First-principles data

polar orthorhombic (Pca21) Hf0.5Zr0.5O2 with Sn on 6.25% of the cation sites, (001) film at 0% biaxial strain, one quasi-random Hf15Zr15Sn2O64 cell by r2SCAN+rVV10 => mean bond length of Sn 2.114 Å